DFT results

Calculations on a surface Zr atom (bonded to 7 O, and to N of the adsorbate; 1.2 Å below the adsorbate-free surface's top heavy atom) beside the adsorbed product of the step O-H* + SiH2(NEt2)2 → O-SiH2(NEt2)* + HNEt2 on hydroxylated m-ZrO2(-111) at a bridging OH coverage of 4.5 nm⁻² (θ = 0.75 nm⁻²) with r²SCAN+rVV10 (remark: the product may have lower forms) yield a shortest bond length Zr-O of 2.12 Å, a longest bond length Zr-O of 2.41 Å and a bond length Zr-N (to the adsorbate) of 2.75 Å.